{"formula": "diamond-cubic Ge", "sg": "Fd-3m", "case": "Si on Ge's site next to interstitial F, at the measured lattice, charge -1, C3v symmetry", "xc": "RPBE", "remark": "the cell may be too small; may depend on the cell's size and k-points", "d(Si–F) at the defect [Å]": 1.828}